Calculated properties

We ran PBEsol on r2SCAN geometries on yttrium impurity atoms dissolved in cubic RhAl (Pm-3m) (chemical-potential range limited by precipitation of the pure elements or by vacancies forming spontaneously, without other compounds as competing phases) (remark: the same calculation in r2SCAN missed its lab check; may not be converged with the cell's size; this route is in doubt) and found that its activation energy for Rh-vacancy-mediated diffusion at equilibrium under Rh-rich conditions, referenced to the most stable site is 9.79 eV and its activation energy for Rh-vacancy-mediated diffusion at equilibrium under Al-rich conditions, referenced to the most stable site is 3.99 eV.

We ran optB86b-vdW on r2SCAN geometries on tantalum impurity atoms dissolved in orthorhombic RhSi (Pnma) (chemical-potential range limited by precipitation of the pure elements or by vacancies forming spontaneously, without other compounds as competing phases) (remark: the same calculation in r2SCAN missed its lab check; may not be converged with the cell's size; this route is in doubt) and found that its activation energy for Rh-vacancy-mediated diffusion at equilibrium under Rh-rich conditions, referenced to the most stable site is 6.58 eV and its activation energy for Rh-vacancy-mediated diffusion at equilibrium under Si-rich conditions, referenced to the most stable site is 3.61 eV.